DFT results

A freestanding 1.64-nm-diameter nanowire oriented along the [111] direction of cubic Mo [No. 229] (37 atoms per unit cell) was studied in DFT (r2SCAN), where its broken-bond fraction of the ideal bulk-truncated structure (bulk bonds ≤ 3.28 Å) equals 16 % and its ratio of undercoordinated to total atoms Nuc/N_tot for the ideal bulk truncation equals 49 %.

As measured, AlAs (F-43m) has a thermal conductivity of 84 W/(m K) (sphalerite, 300 K). Within HSE06 (partly with r2SCAN force constants) + Boltzmann transport (3- and 4-phonon and isotope scattering), zinc-blende AlAs (remark: only informally compared with measurements) is found to have a thermal conductivity (lattice part, 200 K) of 174 W m⁻¹ K⁻¹, a thermal conductivity (lattice part, 300 K) of 100 W m⁻¹ K⁻¹, a thermal conductivity (lattice part, 400 K) of 68.6 W m⁻¹ K⁻¹ and a thermal conductivity (lattice part, 600 K) of 40.4 W m⁻¹ K⁻¹.

Y-substituted AlN in the layered hexagonal phase, kept flat, with Y at 16.7% cation-site occupancy (wz (0001) in-plane lattice, ε∥ = +1%, 1 SQS, Al₄₀Y₈N₄₈) was studied in DFT-PBEsol (remark: not checked against measurements), where its ΔE relative to the wurtzite film equals 292.7 meV per formula unit.

Within scalar-relativistic CCSD(T), the La–Hg pair (neutral atoms, isolated) (collision: head-on, energy: CM frame, electronic state: lowest found) (remark: not checked against measurements) is found to have a minimum internuclear distance at a collision energy of 1000 eV of 0.786 angstrom and a minimum internuclear distance at a collision energy of 3000 eV of 0.578 angstrom.